Within DFT-PBEsol, NiSi (nickel monosilicide) [P4/nmm, No. 129] is found to have a softest optical mode frequency at q = 0 (negative if unstable) of 190.7 cm^-1.
HgPb3Se3Te [R3m] was studied in DFT-r2SCAN, where its softest optical mode frequency at q = 0 (negative if unstable) equals 32.26 cm^-1.